{"compound": "I2Sr3Tl2", "space_group": "I4/mmm, tetragonal", "method": "r²SCAN+rVV10", "net moment [μB/atom]": 0.00}
{"compound": "thenardite (sodium sulfate)", "method": "r2SCAN meta-GGA", "net moment [μB/atom]": 0.00}
{"compound": "Li2HgSBr2", "space_group": "Cmc21", "method": "r²SCAN+rVV10", "net moment [μB/atom]": 0.00}
{"compound": "Ba2Cu11Mg4", "space_group": "P-3m1, trigonal", "method": "DFT (PBEsol)", "net moment [μB/atom]": 0.00}
{"compound": "LaO6TaTi", "space_group": "P321, trigonal", "method": "r2SCAN meta-GGA", "net moment [μB/atom]": 0.00}
{"compound": "HgS2Ta", "space_group": "P-6m2, hexagonal", "method": "HSE06 hybrid DFT", "net moment [μB/atom]": 0.16}
{"compound": "BaSrPd2H4", "space_group": "P4/mmm", "method": "r2SCAN meta-GGA", "net moment [μB/atom]": 0.00}
{"compound": "Ag6InMg", "space_group": "Fm-3m, cubic", "method": "r2SCAN meta-GGA", "net moment [μB/atom]": 0.00}
{"compound": "Ge3LiSr2", "space_group": "P6/mmm, hexagonal", "method": "r2SCAN meta-GGA", "net moment [μB/atom]": 0.00}
{"compound": "IK2NO6", "space_group": "R3, rhombohedral", "method": "r2SCAN meta-GGA", "net moment [μB/atom]": 0.00}
{"compound": "Ac3Os", "space_group": "P-3m1, trigonal", "method": "DFT (PBEsol)", "net moment [μB/atom]": 0.00}
{"compound": "O6SnTiZn2", "space_group": "R3, rhombohedral", "method": "r²SCAN+rVV10", "net moment [μB/atom]": 0.00}